vdW-DF-cx predicts that a neutral Cu vacancy in AuCu4 in C2/m (30-atom cell, Au-rich) (remark: doubtful: it includes the strain energy of another functional's geometry) has a formation energy of 1.3 eV.
r²SCAN predicts that a neutral Zr vacancy defect (Va(Zr)) (site 2 of 2) in Hf3Zr4VN8 in R-3m, #166 (supercell size: 32 atoms, reference: pure elements) has a formation energy of 1.9 eV.